r²SCAN run on Ni2H (Pnnm) finished: bulk elastic modulus = 210 GPa
r²SCAN run on CuBe2 (I4/mmm), (103) surface finished: E_surf = 2.13 J/m²
r²SCAN run on Zn2PdO3 (P-4m2), temperature: 300 finished: phonon thermal conductivity along the c axis at room temperature from r2SCAN Boltzmann transport calculations = 18.46 W/(m·K), relative increase in r²SCAN κ_lat at room temperature on removing phonon-isotope scattering = 8.4 %
r²SCAN run on ScVCoB6 (Pmma) finished: mass per unit volume = 4.90 g cm⁻³, formation energy with respect to competing phases = 0 meV atom⁻¹, E_coh per atom = 6.31 eV/atom, electronic DOS g(EF) = 0.36 per eV per atom
r²SCAN run on BaNi3Ge2 (P63/mmc), (11-20) surface, no spin finished: E_surf = 1.07 J/m²
r²SCAN+U run on Ni9O14 (P-1) finished: modulus of rigidity = 75 GPa, elastic modulus = 190 GPa
r²SCAN+rVV10 run on TaSe3 (20-1) surface (P21/m) finished: workfunction = 5.32 eV
r²SCAN+rVV10 run on Nb4PTe4 (Pbam) finished: mean atomic volume = 26.1 A^3/atom